DFT (PBEsol) gives the band of the antisymmetric Mo-Cl stretch of Cl bonded to Mo (one mode per cell) at the reacting site before the step O-MoCl4* + SiH4 → O-MoHCl3* + SiH3Cl (earlier: MoCl5 binds at O-H and loses Cl as HCl) on OH-terminated α-cristobalite SiO2(101) with 4.9 single Si-OH groups per nm² (1.6 nm² cell) a mean length of the bonds involved in the stretch of 2.236 Å.